Computed values

crystal, theory, remark, ε(0)
amorphous Ta62Hf20Ba18 oxide, r2SCAN, a learned potential made the glass, 16.838
amorphous Ga36Sn35Zn29 oxide, r2SCAN, a learned potential made the glass, 13.063